Simulation summary

r2SCAN run on Co substituting for Si at the coincidence interface of B20 CoSi(001) with bcc Ta(110), substituting on the most compressed Si site, one antisite atom per 1.15 nm², matched at 6:15 surface cells, rotated by 1°, Ta strained by 2.7% and -3.2% (remark: not checked against measurements; an idealized interface, with no sites tried inside the Ta; a lower structure may exist; the host has moments that may be an artifact; the interface was relaxed in a higher electronic state) finished: E_seg vs. substitutional solute in bulk CoSi (E_seg < 0: segregation favored) = -0.19 eV
rev-vdW-DF2 run on reaction Ti(N(CH3)2)* + H* → Ti* + HN(CH3)2* on Al-terminated γ-TiAl(110) (remark: the saddle is only one stage's, and another may be higher; DFT didn't follow the whole path) finished: stretched Ti-N bond length in the TS geometry (bond breaking) = 2.93 Å, nitrogen-hydrogen distance in the activated complex (bond being formed) = 1.03 Å, absolute value of the transition-state imaginary frequency, frozen slab = 74 1/cm, q_Bader(ads) at the TS = 0.42 e, zero-point energy correction to the forward activation energy = 0.15 eV
r2SCAN+rVV10 run on wurtzite ZnO alloyed with Mg at 33.3% of the cation sites, (0001)-oriented film at 0% biaxial strain, single Zn₃₂Mg₁₆O₄₈ special quasirandom structure (remark: not checked against measurements) finished: electromechanical coupling factor kt² = 12.7 %
r2SCAN run on an extra Rh atom in amorphous TiSi, relaxed from the largest voids, mean over sites (remark: not checked against measurements; a learned potential made the glass) finished: dissolution energy relative to bulk Rh = -1.45 eV
r2SCAN run on Ge segregated at the Σ3 (111)[1-10] symmetric tilt grain boundary in fcc Cu, solute concentration at the boundary of 1 atom/0.66 nm² (remark: this method missed its lab check) finished: min E_seg vs. substitutional solute in bulk Cu (E_seg < 0: segregation favored) = -0.01 eV
RPBE//rev-vdW-DF2 run on SiH₂OC(CH₃)(CHC(CH₃)(O)) on NiSi(111), mixed Ni/Si termination (remark: the same calculation in rev-vdW-DF2 missed its lab check) finished: E_f (vs. CH₄(g), H₂O(g), SiH₄(g), H₂(g)) = 5.42 eV
HSE06 on r2SCAN geometries run on non-crystalline InGaZnO₄, Zn atom (bonded to 4 O; 3.28 Å from the defect) at interstitial H (charge +1; as a hydroxyl; nearest metals Ga at 2.5 Å, In at 2.6 Å, In at 2.7 Å, In at 2.9 Å and Ga at 2.9 Å) (remark: such values missed their lab check; a learned potential made the glass; includes a lasting rearrangement of the glass) finished: C_Q(⁶⁷Zn) = -30.5 MHz
a collision-limit estimate on PBE0-D3(BJ) run on gas-phase reaction [ZnEtCl]2 → 2 ZnEtCl (remark: not checked against measurements) finished: upper-bound log10 k(p→∞) at 200 °C, with k in s⁻¹ = 10.3, upper-bound log10 k(p→∞) at 300 °C, with k in s⁻¹ = 11.7, upper-bound log10 k(p→∞) at 400 °C, with k in s⁻¹ = 12.7
scalar-relativistic ωB97M-V run on isolated neutral N–Rb atom pair, lowest unrestricted SCF solution located (remark: unlike r2SCAN's) finished: number of unpaired electrons (nα − nβ) at r = 1.8 Å = 0.00
r2SCAN ΔSCF on r2SCAN+rVV10 geometries run on pristine RuAl(110), C atom (in C4F3; bonded to 2 F and C) of reacted hexafluorobutadiene (split into 3 × F (on Al and Ru) and C4F3 (on Al and Ru)), 1.00 nm⁻² coverage (remark: its lab check passed, but had no case like this; other products may be lower) finished: carbon 1s electron binding energy below the Fermi level after calibration against a single experimental peak = 288.07 eV
r2SCAN run on Al_In-H complex near the a-HfO₂/a-In₃GaZn₂O₈ interface, a-In₃GaZn₂O₈ side of interface 1, d = 3.3 Å (remark: one site in one model; not checked against measurements) finished: passivation reaction energy at the midgap Fermi level of amorphous In₃GaZn₂O₈, chemical potential set by H₂ molecules (negative if exothermic) = -1.11 eV
B2GP-PLYP-D3(BJ)//ωB97X-D3(BJ) run on gas-phase dissociative ionization e⁻ + Ru(CO)4(NMe3) → Ru(CO)3(NMe3)⁺ + CO + 2 e⁻ (remark: not checked against measurements) finished: 0 K thermochemical threshold energy = 8.18 eV
r2SCAN run on amorphous In-Ga-Zn oxide (In:Ga:Zn = 2:1:3), O atom (bonded to 1 In and 3 Zn; 3.98 Å from the defect) at an O vacancy holding two H (charge 0; as two H on metals; the missing O was bonded to 1 In and 2 Zn; nearest metals Zn at 2.2 Å, In at 2.2 Å, Zn at 2.4 Å, In at 2.9 Å and Zn at 3.2 Å) (remark: not checked against measurements; a learned potential made the glass; with the core hole its sign may differ) finished: initial-state O 1s binding energy relative to the average for oxygen in the defect-free film = 0.15 eV, defect-induced initial-state shift in the O 1s binding energy of the same atom = 0.05 eV
TASK on r2SCAN geometries run on Ga-site-doped GaN (P63mc, [Ge]/([Ge]+[Ga]) = 2.78%, N_Ge = 1.2×10²¹ cm⁻³), neutral dopants arranged periodically, fixed undoped r2SCAN cell, without spin-orbit interaction (remark: the same calculation in HSE06 missed its lab check) finished: Moss–Burstein shift from rigid-band filling of the pure host to the same electron concentration = 1.516 eV, optical effective mass m*_opt from rigidly filling the undoped host's conduction band with as many electrons = 0.445 m0, unscreened free-carrier plasma energy from rigid filling of the undoped host's conduction bands to the same electron concentration = 1.95 eV
r2SCAN+rVV10 run on H-terminated Si(110) (one H per surface Si atom), etch step (*Si)(*SiH)SiF2 → the surface without it + SiF2(g) (SiF2 leaving; once the site has reacted with 1 HF), cell area 1.25 nm² (remark: this method missed its lab check on barriers) finished: activation energy = 2.17 eV, backward activation energy Ea,b (adsorbed products as reference) = 0.48 eV
HSE06-D3(BJ) on r2SCAN+rVV10 geometries run on 2L SnSe₂ with antiparallel AbC-AcB stacking order, P⊥ = 2 GPa, sites bottom → top, anions uppercase (remark: not checked against measurements) finished: electrostatic potential offset between vacuum plateaus (top minus bottom) = 32.0 mV
r2SCAN+rVV10 run on one Fe atom on free-standing monolayer 1H-MoSe2 with two neighbouring empty Se columns, at the transition state for passing through finished: deformation energy, E_def, of the 2D sheet = 0.32 eV
r2SCAN run on HfZrO₄ (Pc, No. 7), hydrogen–aluminum complex (Hᵢ–Al_Hf), polar orthorhombic phase, Hf and Zr in alternate (001) planes, charge -2, atom: Al with 6 O at 1.89 to 2.11 Å, part of the defect finished: ground-state q_Bader(Al) = 2.52 e
CCSD(T)-corrected RPA+rSE//r2SCAN+rVV10 run on acetylacetone (enol) adsorbed on β-Si3N4(0001) with 6.0 NH2 and 6.0 NH per nm², intact molecule, surface coverage 0.67 nm^-2 (remark: not checked against measurements; at best metastable, as a reacted form is lower in r2SCAN+rVV10) finished: electronic adsorption energy ΔE_ads, exothermic negative = -0.47 eV
ωB97M-V//r2SCAN+rVV10 run on 2-butyne adsorbed on α-cristobalite SiO2(101) with 4.9 single silanols per nm², intact molecule, surface coverage 0.61 nm^-2 (remark: the same calculation in r2SCAN+rVV10 missed its lab check) finished: electronic adsorption energy ΔE_ads, exothermic negative = -0.57 eV
scalar-relativistic ωB97M-V run on isolated neutral Mn–La atom pair, lowest-lying state found, measured from the free-atom dissociation limit (remark: not checked against measurements) finished: E_int at R = 0.3 Å = 8666.1 eV, E_int at R = 0.35 Å = 5837.5 eV, E_int at R = 0.4 Å = 4090.1 eV, E_int at R = 0.45 Å = 2909.3 eV, E_int at R = 0.5 Å = 2073.0 eV, E_int at R = 0.6 Å = 1115.0 eV
r2SCAN run on W_i in amorphous Ta₅₀Si₂₀N₃₀, initially placed in the largest voids and relaxed, averaged over sites (remark: a learned potential made the glass) finished: atoms-in-molecules (AIM) charge on W at the saddle of the easiest diffusion jump = 0.18 e, Bader atomic volume of W at the saddle point of the lowest-barrier jump = 17.0 Å³, on-site magnetic moment of tungsten at the saddle point of the lowest-activation-energy hop = 0.0 μB, distance from W to its nearest atom at the easiest hop's saddle = 2.14 Å
PBEsol ΔSCF on r2SCAN+rVV10 geometries run on Ru(0001) slab with an ordered (2×2) overlayer of O adatoms in threefold hcp positions (¼ monolayer), Cl atom (in BCl2; bonded to B) of reacted BCl3 (split into BCl2 (on O and Ru) and Cl (on Ru)), 0.99 nm⁻² coverage (remark: not checked against measurements; other products may be lower) finished: BE(Cl 2p3/2) + Φ(adsorbate-free surface) − BE(Cl 2p3/2, Cl bonded to B in BCl₃ gas) = -1.98 eV
r2SCAN ΔSCF on HSE06 geometries run on 1.5% biaxially compressed SiO₂/Si(001), Si atom (bonded to 1 H at 1.70 Å and 4 Si at 2.32 to 2.46 Å; bonded to the added H; 7.9 Å into the Si from the interface) at interstitial H (charge -1; 9.0 Å into the Si from the interface) in a stack (remark: atoms' shifts narrowly missed their lab check; one small model of the interface; the frozen core made Si's shifts 12% too large in test molecules) finished: Si 2p CLS vs. the same atom with the defect absent = -0.43 eV
ωB97M-V//r2SCAN+rVV10 run on H-terminated Si₀.₅Ge₀.₅(100)-(2×1) surface with one H per dimer atom, etch step (*Ge)2(*SiH)GeH + HCl(g) → (*Ge)2GeHCl + *SiH2 (HCl breaking the Ge-Si dimer bond), 1.22 nm² supercell (remark: r2SCAN+rVV10 missed its lab check on barriers; one random arrangement of the alloy) finished: activation energy Ea, referenced to the adsorbed state = 1.54 eV, ETS relative to the separated reactants = 1.37 eV, reverse reaction barrier = 2.13 eV, effective barrier, defined as the largest rise from any state to a later state = 1.54 eV
rev-vdW-DF2//r2SCAN+rVV10 run on fluorinated wurtzite ZnO(10-10) with 11.9 F/nm², reaction Zn(CF3COO)2* → Zn vacancy + Zn(CF3COO)2(g) at a top Zn atom (originally bonded to 4 F and 1 O), 1.34 nm² supercell (remark: not checked against measurements; the surface is metastable, as it has a lower form) finished: E_des of the etch product = 2.75 eV
r2SCAN-D4//ωB97X-D3(BJ) run on gaseous AlHF2, name: difluorohydridoaluminium (remark: not checked against measurements) finished: adiabatic EA = 0.66 eV, vertical electron detachment energy of the anion = 1.60 eV
r2SCAN run on CuAl₂ (I4/mcm, No. 140), freestanding 1.12 nm (101) film, [010] transport at 300 K, 18 atomic layers, two Al-terminated surfaces with an as-cut outer Al–Cu interlayer distance of 0.34 Å (remark: not checked against measurements; partly reconstructed from the ideal cut) finished: ballistic Landauer conductance per unit width at μ − EF = -0.2 eV = 9.01 G₀/nm, ballistic Landauer conductance per unit width at μ − EF = -0.1 eV = 8.51 G₀/nm, ballistic Landauer conductance per unit width at μ − EF = +0.1 eV = 9.00 G₀/nm, ballistic Landauer conductance per unit width at μ − EF = +0.2 eV = 9.37 G₀/nm
r2SCAN run on HfO₂ (P2₁/c, No. 14), baddeleyite, a < b < c, β = 100°, uniaxial tensile stress along [10-1] finished: relative change in volume ΔV/V0 under 10.4% tensile strain = 3.4 %, relative change in volume ΔV/V0 under 11.2% tensile strain = 3.7 %, relative change in volume ΔV/V0 under 12.5% tensile strain = 4.3 %
r2SCAN run on wurtzite AlN alloyed with Sc at 41.7% of the cation sites, cell relaxed to zero stress, single Al₂₈Sc₂₀N₄₈ SQS, all units switched together via the layered hexagonal phase finished: spontaneous polarization Ps (half the switched charge along c) = 104.7 μC cm⁻²
r2SCAN run on a-InGaZnO (In:Ga:Zn = 1:3:2), Zn atom (bonded to 4 O; 3.60 Å from the defect) (the higher in shift of 2 such) at an O vacancy (charge +2; the missing O was bonded to 2 In and 1 Zn; nearest metals In at 2.2 Å, In at 2.5 Å, Zn at 2.7 Å, Ga at 3.4 Å and Ga at 3.5 Å) (remark: not checked against measurements; a learned potential made the glass; includes a lasting rearrangement of the glass; without the cell's charged background, about 0.2 eV higher per unit of positive charge; with the core hole its sign may differ) finished: initial-state Zn 1s binding energy relative to the average for zinc in the defect-free film = -0.06 eV, defect-induced initial-state shift in the Zn 1s binding energy of the same atom = 0.22 eV
PBEsol run on Sb substituting for Si at the (114)[1-10] symmetric tilt grain boundary in C11b WSi2, one solute atom per 0.82 nm² (remark: not checked against measurements; the fracture surfaces are metastable) finished: Rice-Wang change in cleavage work per impurity atom (negative when embrittling), impurity at its minimum-energy site on either cleaved surface = -2.58 eV